Simulation summary

Fe3Pt2Ni(010) slab (C2/m), 7.9 Å film / HSE06 hybrid DFT / workfunction: 4.32 eV
RhGa4 (P-421c), (001) surface, 6.5 Å film / r2SCAN meta-GGA / workfunction: 4.55 eV
Zr4AuAg (P4/mmm), (101) surface, 12.5 Å film / HSE06 hybrid DFT / workfunction: 3.14 eV
CoNiCu3, (11-20) film, about 7 Å thick, with Pt for the outermost Co / HSE06 hybrid DFT (remark: doubtful) / workfunction: 4.38 eV
TiAgIn(100) slab (C2/m), 14.3 Å film / HSE06 hybrid DFT / workfunction: 4.06 eV
PdPS (P213), (001) surface, 14.5 Å film / r2SCAN meta-GGA / workfunction: 5.30 eV
ZrPd3 (I4/mmm), (100) surface, 7.9 Å film / DFT-LDA / workfunction: 4.56 eV
Ti2RhC (R-3m), (11-20) surface, 5.9 Å film / r2SCAN+SOC / workfunction: 3.52 eV
SrZnGa(11-20) slab (P6_3/mmc), 9.1 Å film / mBEEF / workfunction: 3.46 eV
PtCuAl3(11-20) slab (P3m1), 4.2 Å film / AM05 / workfunction: 4.43 eV
Ca3MgIn4 (P4/mmm), (110) surface, 10.5 Å film / r2SCAN meta-GGA (remark: doubtful: the cells may differ in a second way, such as a distortion that only some of them made, so their differences needn't come from the stated change) / workfunction: 3.21 eV
Cu8Sb(110) slab (I4/mmm), 11.0 Å film / r2SCAN meta-GGA / workfunction: 4.56 eV
Rh6NiAl5(010) slab (Cmmm), 6.3 Å film / r2SCAN meta-GGA (remark: doubtful) / workfunction: 4.79 eV
Hf2VPt (P4/mmm), (110) surface, 4.6 Å film / r2SCAN meta-GGA / workfunction: 4.02 eV
Sc3AuAl2(110) slab (P4/mmm), 4.8 Å film / r2SCAN+SOC / workfunction: 3.43 eV
AuZn2Ga(110) slab (P4/mmm), 7.4 Å film / DFT-LDA (remark: doubtful) / workfunction: 4.71 eV
PdNiCu2(10-10) slab (R-3m), 6.7 Å film / r2SCAN meta-GGA (remark: doubtful) / workfunction: 4.72 eV
La3IrNi2Zn3, film, in (10-10) orientation,, about 12 Å thick (on the ordered crystal's own axes) / DFT (PBEsol) / workfunction: 2.72 eV
BaSr3Pd (I4mm), (100) surface, 12.1 Å film / BLYP / workfunction: 0.91 eV
FePt4(100) slab (I4/m), 9.2 Å film / r2SCAN meta-GGA / workfunction: 5.12 eV
Zr4TiZn(100) slab (Cmmm), 10.8 Å film / HSE06 hybrid DFT / workfunction: 3.65 eV
V4Ru4Ni5(101) slab (I4/m), 10.4 Å film / DFT (PBEsol) / workfunction: 4.39 eV
AgAl, (100) film, about 9 Å thick ({110} on the underlying cubic axes) / r2SCAN meta-GGA / workfunction: 4.07 eV
Ti2GaC(11-20) slab (R-3m), 9.1 Å film / r2SCAN+SOC / workfunction: 3.32 eV
MoNi4(100) slab (I4/m), 11.3 Å film / r2SCAN meta-GGA / workfunction: 4.76 eV
HfPt2S3Se3, sulfur-site arsenic (site 2 of 3) in a sheet, 1 in 9 / r2SCAN meta-GGA (remark: doubtful) / workfunction: 5.85 eV
CrNi5 (P4/mmm), (110) surface, 8.6 Å film / r2SCAN meta-GGA / workfunction: 4.65 eV
SrIr2Si2 (P4/nmm), (100) surface, 8.3 Å film / SCAN+rVV10 / workfunction: 3.88 eV
AgSnMnTe3(100) slab (P2_1/m), 15.1 Å film / HISS / workfunction: 5.00 eV
MgNi3(0001) slab (P6_3/mmc), 4.1 Å film / DFT (PBEsol) / workfunction: 4.22 eV
Y2RhSi2(100) slab (P4/mbm), 6.5 Å film / r2SCAN meta-GGA / workfunction: 3.48 eV
WRh3 (Pmmn), (001) surface, 14.2 Å film / DFT (PBEsol) / workfunction: 5.06 eV